Formula & Space group & System & Method & Remark & Result \\
\hline
Ga16Al15Si2As31 & R3m & (11-23) surface & r2SCAN meta-GGA & may be polar & surface energy per unit area 0.93 J m-2 \\
SbPS$_{3}$ & P2$_{1}$/c, monoclinic & neutral antimony vacancy & r²SCAN+rVV10 & - & ΔM$_{tot}$ per vacancy 1 μ_B \\
Cu$_{2}$SrSi$_{2}$(103) surface & I4/mmm, tetragonal & - & r2SCAN meta-GGA & - & WF 3.49 eV \\
Au$_{8}$Pt$_{7}$Ba$_{3}$ & P$\bar{6}$2m, hexagonal & - & r2SCAN meta-GGA & - & magnetization M 0.00 μ_B/atom \\